First-principles data

crystal & space group & functional & remark & result \\
\hline
tetragonal P$_{2}$PaS$_{6}$ & P4$_{2}$/m & r2SCAN+rVV10 & - & nearest neighbours (P–S) 2.01 Å; nearest neighbours (Pa–S) 2.78 Å \\
tetragonal GaNiSrZn$_{2}$ & P4/mmm & r²SCAN & - & mean interband ε2 from 800 to 2500 nm 11 \\
rhombohedral Ga$_{4}$Pt$_{2}$RhSr & R$\bar{3}$m & r²SCAN & metallic, and in good metals electrons carry most of the heat & bulk over shear modulus 2.72; longitudinal sound speed 3.72 km/s; transverse sound speed 1.85 km/s; mean sound speed 2.07 km/s; Debye temperature 234 K; minimum lattice thermal conductivity 0.59 W/(m K) \\
hexagonal BrK$_{3}$Mo$_{2}$O$_{7}$ & P6$_{3}$/mmc & r2SCAN + SOC & - & valence spin splitting 0.00 meV; valence spin splitting coefficient α 0.00 eV Å; conduction spin splitting 0.00 meV; conduction spin splitting coefficient α 0.00 eV Å \\
monoclinic Br$_{2}$Cl$_{2}$InOTa & C2 & r2SCAN+rVV10 & - & mean Bader basin volume (In) 27.2 Å³; mean Bader basin volume (Ta) 10.7 Å³; mean Bader basin volume (O) 14.4 Å³; mean Bader basin volume (Br) 33.1 Å³; mean Bader basin volume (Cl) 28.6 Å³ \\
orthorhombic CdGaRb$_{2}$Sb$_{2}$ & Ibam & HSE06 & - & computed band gap with spin-orbit coupling 0.00 eV \\
trigonal Al$_{3}$CuPd$_{2}$ & P$\bar{3}$m1 & r²SCAN & - & quadrupole coupling size (Cu) 1.97 MHz; highest NQR line (Cu) 0.983 MHz \\
orthorhombic Mo$_{3}$O$_{10}$Ra$_{4}$ & Immm & HSE06 & - & computed band gap 0.0 eV \\
trigonal Cl$_{6}$PuRbSr & P$\bar{3}$1c & r2SCAN+U & - & sizes of spin moments (with spin-orbit coupling, Pu) 4.56 μB; net spin moment (with spin-orbit coupling) 4.86 μB per formula unit \\
rhombohedral CrFe$_{3}$O$_{8}$Zn$_{2}$ & R$\bar{3}$m & r2SCAN+U & - & effective density of valence states at 300 K 2.1e+20 per cm³; distance to the next valence band of its spin 0.00 eV; distance to the valence top of the other spin 0.10 eV \\
rhombohedral H$_{6}$K$_{2}$O$_{6}$Ti & R$\bar{3}$ & HSE06 & - & computed band gap 5.1 eV \\
Co2NiGa & Cmcm & r²SCAN & - & states at the Fermi level 0.57 per eV per atom \\